According to DFT-PBE, Bi2Pt2SrZr (R3m, no. 160) ((0001) biaxial strain, ε = +2.25%) has a volume of 27 Å³/atom.